DFT results

[DFT-PBEsol] SnCoNi2 (F-43m, cubic): mass per unit volume = 9.836 g cm⁻³, mean nearest-neighbour distance = 2.529 Å, cell parameter a = 5.840 Å, average Ni-site bond length (8 nearest neighbors) = 2.529 Å
[HSE06+D3] SbPSe4 (P-1, triclinic): mass per unit volume = 4.444 g cm⁻³, mean nearest-neighbour distance = 2.371 Å, cell parameter a = 5.874 Å, unit-cell parameter b = 7.997 Å, c = 8.302 Å, average P-site bond length (5 nearest neighbors) = 2.746 Å